{"formula": "Pd solute atom in the Σ9 (114)/[1-10] symmetric tilt GB of face-centred cubic Cu", "case": "one solute atom per 1.08 nm²", "xc": "DFT (PBEsol)", "remark": "the same calculation in r2SCAN missed its lab check", "solute segregation energy to the lowest-energy site from a substitutional site in bulk Cu (negative if bound) [eV]": -0.32}